DFT results

r2SCAN+rVV10 gives the reaction Si-O + HBr → Si-Br + H-O of one molecule with one Si-O bond in HfSiO4 glass (one low-TS site: 1.61 Å Si–O bond, target Si with 4 O nearest neighbours, departing O with 1 Si and 1 Hf nearest neighbours at an angle of 109° to the bond, at the saddle point) (remark: a learned potential made the glass; other bonds change too; the attacked bond doesn't fully break; a higher saddle may lie on the way) a distance from the attacked Si to the leaving O of 1.73 Å, a distance from the attacked Si to the molecule's Br of 2.63 Å, a distance from the molecule's Br to the transferred H of 2.61 Å and a distance from the leaving O to the transferred H of 0.97 Å.
r2SCAN+rVV10 gives the reaction Si-O + H2S → Si-SH + H-O of one molecule with one Si-O bond in porous OSG (SiCOH) with CH3/Si = 2/3 (Si27C18O45H54 cell) (molecular precursor state at one scissile bond of 1.63 Å, chosen for a low-energy TS, Si to be attacked linked to 3 O and 1 C, leaving-group O linked to 2 Si at 144° to that bond) (remark: the glass is a bond-switching model) a distance from the attacked Si to the leaving O of 1.64 Å, a distance from the attacked Si to the molecule's S of 4.24 Å, a distance from the molecule's S to the transferred H of 1.34 Å and a distance from the leaving O to the transferred H of 3.81 Å.
r2SCAN+rVV10 gives the reaction Si-O + HCl → Si-Cl + H-O of one molecule with one Si-O bond in low-density non-crystalline SiO2 (TS structure for a 1.63 Å scissile bond chosen as representative, where the attacked silicon has 4 O ligands and the leaving oxygen binds 2 Si at 127° to the bond) (remark: the glass is a bond-switching model) a distance from the attacked Si to the leaving O of 2.17 Å, a distance from the attacked Si to the molecule's Cl of 2.15 Å, a distance from the molecule's Cl to the transferred H of 2.04 Å and a distance from the leaving O to the transferred H of 0.98 Å.
r2SCAN+rVV10 predicts that the reaction Si-O + CH3OH → Si-OCH3 + H-O of one molecule with one Si-O bond in amorphous SiOCN with 11% H (modelled as Si40O40N18C10H14) (at one 1.63 Å bond picked for a low transition state, with the attacked Si bonded to 4 O, and the leaving O to 2 Si at an angle of 144° to the bond, with the molecule beside it, before it reacts) (remark: the glass is a bond-switching model) has a distance from the attacked Si to the leaving O of 1.63 Å, a distance from the attacked Si to the molecule's O of 4.99 Å, a distance from the molecule's O to the transferred H of 0.97 Å and a distance from the leaving O to the transferred H of 5.32 Å.
r2SCAN+rVV10 gives the reaction Si-O + H2O → Si-OH + H-O of one molecule with one Si-O bond in TiSi2O6 glass (one 1.66 Å Si–O bond chosen for a low transition state, attacked Si bonded to 4 O, leaving O bonded to 1 Si and 1 Ti at 142° to the bond, with the molecule alongside before reaction) (remark: a learned potential made the glass; other bonds change too) a distance from the attacked Si to the leaving O of 1.73 Å, a distance from the attacked Si to the molecule's O of 1.84 Å, a distance from the molecule's O to the transferred H of 0.99 Å and a distance from the leaving O to the transferred H of 2.26 Å.
r2SCAN+rVV10 gives the reaction Si-O + CH3OH → Si-OCH3 + H-O of one molecule with one Si-O bond in amorphous organosilicate dielectric (SiCOH) with a CH2 bridge fraction of 0.25 (model composition Si32C16O48H32) (molecular precursor state at one scissile bond of 1.64 Å, chosen for a low-energy TS, Si to be attacked linked to 3 O and 1 C, leaving-group O linked to 2 Si at 131° to that bond) (remark: the glass is a bond-switching model) a distance from the attacked Si to the leaving O of 1.64 Å, a distance from the attacked Si to the molecule's O of 5.31 Å, a distance from the molecule's O to the transferred H of 0.97 Å and a distance from the leaving O to the transferred H of 5.43 Å.
r2SCAN+rVV10 predicts that the reaction Si-O + H2S → Si-SH + H-O of one molecule with one Si-O bond in fluorinated silica glass (SiOF) at 7 at.% F (simulated as Si36F8O68) (precursor state, intact molecule beside a representative 1.61 Å bond in a 168° Si–O–Si bridge, target Si bound to 4 O, departing O to 2 Si) (remark: the glass is a bond-switching model) has a distance from the attacked Si to the leaving O of 1.61 Å, a distance from the attacked Si to the molecule's S of 4.06 Å, a distance from the molecule's S to the transferred H of 1.34 Å and a distance from the leaving O to the transferred H of 4.27 Å.
r2SCAN+rVV10 predicts that the reaction Si-O + HCl → Si-Cl + H-O of one molecule with one Si-O bond in Hf2Si2O5N2 glass (in the product state for one 1.61 Å bond selected for its low-energy transition state, attacked Si coordinated to 3 O and 1 N, leaving O to 2 Si at 176° to that bond) (remark: a learned potential made the glass; the attacked bond doesn't fully break) has a distance from the attacked Si to the leaving O of 1.88 Å, a distance from the attacked Si to the molecule's Cl of 2.13 Å, a distance from the molecule's Cl to the transferred H of 3.80 Å and a distance from the leaving O to the transferred H of 1.06 Å.